Crystal & System & Functional & Remark & Binding energy against the free atom (positive if bound) [eV] \\
\hline
single Fe adatom on 4H-SiC(0001), with one H on each top Si atom & including reactive configurations with the surface & r2SCAN+rVV10 & this method missed its lab check; it reacts with the surface, and a lower structure may well be missing & 1.83 \\
single indium adatom supported on monolayer HfS2 in the 1T phase & without surface reaction & r2SCAN+rVV10 & this method missed its lab check & 2.26 \\
isolated Mg adatom on θ-TaN (0001) whose next N sites are all taken by NH & without surface reaction & RPBE & the same calculation in r2SCAN+rVV10 missed its lab check; an idealized termination & 1.05 \\
lone Sn atom adsorbed on H-covered Si(100)-2×1 (two H per dimer, one on each Si atom) & without surface reaction & rev-vdW-DF2 & the same calculation in r2SCAN+rVV10 missed its lab check; the intact adatom is only metastable; the program warned about an electronic state & 1.14 \\
isolated Mn adatom on clean β-Si3N4(0001) & without surface reaction & rev-vdW-DF2 & the same calculation in r2SCAN+rVV10 missed its lab check; the surface is metastable, as it has a lower form & 4.25 \\
single Pd adatom on uncoated GaAs(110) & without surface reaction & PBEsol & the same calculation in r2SCAN+rVV10 missed its lab check & 4.16 \\
single antimony adatom supported on monolayer SnS2 in the 1T phase & without surface reaction & PBEsol & the same calculation in r2SCAN+rVV10 missed its lab check & 1.55 \\
a single Zn adatom on bare TiC(100) & unreacted with the surface & RPBE & the same calculation in r2SCAN+rVV10 missed its lab check & 0.04 \\
single Co adatom on bare C54-TiSi2(001) & including reactive configurations with the surface & RPBE & the same calculation in r2SCAN+rVV10 missed its lab check; may include a change of the surface itself; it reacts with the surface, and a lower structure may well be missing; the thin slab distorts; the surface is metastable, as it has a lower form & 4.66 \\
single Mn adatom on uncoated RuAl(110) & without surface reaction & r2SCAN+rVV10 & this method missed its lab check; the program warned about an electronic state; the slab's magnetism may be an artefact & 3.49 \\
silver adatom on rhodium (111) & without surface reaction & r2SCAN+rVV10 & this method missed its lab check; the slab's magnetism may be an artefact & 2.87 \\
isolated Mn adatom on single-layer MoS2 & without surface reaction & rev-vdW-DF2 & the same calculation in r2SCAN+rVV10 missed its lab check & 1.15 \\
a single Bi adatom on bare wurtzite ZnO(10-10) & unreacted with the surface & r2SCAN+rVV10 & this method missed its lab check & 1.57 \\
a single Zn adatom on Cu(100) & unreacted with the surface & PBEsol & the same calculation in r2SCAN+rVV10 missed its lab check & 1.63 \\
rhenium adatom on silver (111) & without surface reaction & r2SCAN+rVV10 & this method missed its lab check & 2.22 \\
a single Mg adatom on Al(111) & unreacted with the surface & PBEsol & the same calculation in r2SCAN+rVV10 missed its lab check & 1.20 \\